[DFT-HSE06] hexagonal lanthanum sesquioxide, point defect Cu_La, charge -1, spin 1/2, about Cs symmetry, nucleus: Cu with 4 O at 1.93 to 2.12 Å and 2 La at 3.20 Å, part of the defect and with the most spin (remark: transition-metal guests' couplings missed their lab check; the orbital term is left out, and may be large): axial hyperfine parameter b of copper-63 (A∥ = a_iso + 2b) = -264 MHz
[DD-PBE0 on HSE06 geometries] monoclinic HfO2 [P21/c], Mg on Hf's site next to interstitial Cu, charge 0, spin 1/2, about C1 symmetry, nucleus: Cu with 4 O at 1.90 to 1.95 Å, 1 Mg at 2.46 Å and 1 Hf at 2.65 Å, part of the defect and with the most spin (remark: transition-metal guests' couplings missed their lab check; the orbital term is left out, and may be large): axial hyperfine parameter b of copper-63 (A∥ = a_iso + 2b) = -259 MHz
[DD-PBE0 on HSE06 geometries] alpha-quartz silicon(IV) oxide, Mg_Si-Cu_i, charge +2, spin 3/2, about C1 symmetry, nucleus: Cu with 3 O at 1.85 to 1.94 Å, part of the defect, 3.95 Å from the atom with the most spin (remark: transition-metal guests' couplings missed their lab check; the orbital term is left out, and may be large): axial hyperfine parameter b of copper-63 (A∥ = a_iso + 2b) = -102 MHz